Calculated properties

formula & symmetry & case & functional & remark & result \\
\hline
CoAl & Pm-3m & cleavage on the (111) plane, cut between atomic planes 0.81 Å apart, with Al outermost on one side and Co on the other & PBEsol on rescaled r2SCAN geometries & not checked against measurements & relaxed W$_{sep}$ (1×1 cell, total for the two surfaces) 5.99 J m⁻² \\
InP & F$\bar{4}$3m & cleavage on the (111) plane, cut between atomic planes 2.56 Å apart, with In outermost on one side and P on the other & PBEsol on rescaled r2SCAN geometries & not checked against measurements; may depend on the slab's thickness & relaxed W$_{sep}$ (1×1 cell, total for the two surfaces) 2.55 J m⁻²; unrelaxed cleavage energy (total for both faces) 2.58 J m⁻² \\
BaF$_2$ & Fm$\bar{3}$m & cleavage on the (211) plane, fluorite-type structure, cut between atomic planes 1.26 Å apart, with Ba and F outermost on both sides & r2SCAN+rVV10 on r2SCAN geometries & not checked against measurements; the clean faces are a reconstruction, which may need heat to form & relaxed W$_{sep}$ (1×1 cell, total for the two surfaces) 1.278 J m⁻² \\
Ni$_2$Al$_3$ & P$\bar{3}$m1 & cleavage on the (11-20) plane, D513 structure, cut between atomic planes 2.00 Å apart, with Ni and Al outermost on both sides & r2SCAN+rVV10 on r2SCAN geometries & not checked against measurements & relaxed W$_{sep}$ (1×1 cell, total for the two surfaces) 4.19 J m⁻²; unrelaxed cleavage energy (total for both faces) 4.27 J m⁻²; σ$_{max}$ of the rigid traction–separation curve (estimated at the r²SCAN peak position) 27.3 GPa \\
HfSi$_2$ & Cmcm & cleavage on the (110) plane, C49 structure, axes c < a < b, cut between atomic planes 0.70 Å apart, with Si outermost on both sides & PBEsol on rescaled r2SCAN geometries & not checked against measurements; may be of another magnetic state; may depend on the slab's thickness; the slab may have begun to change phase, so it may depend on the thickness & relaxed W$_{sep}$ (1×1 cell, total for the two surfaces) 4.17 J m⁻² \\
TiO2 & P42/mnm & cleavage on the (001) plane, rutile-type structure, with a stepped cut in a cell of 4.60 × 9.19 Å & DFT (r2SCAN) & not checked against measurements; may depend on the slab's thickness & ideal work of separation to form two relaxed surfaces in the most favorable configuration found with r2SCAN 2.98 J m⁻² \\